formula, symmetry, method, result
TlCo4As12, "Im-3, No. 204", r2SCAN, average volume per atom 16.9 Å^3/atom
CaTe2O2F10, "P-1, No. 2", r2SCAN+rVV10, bulk modulus 17 GPa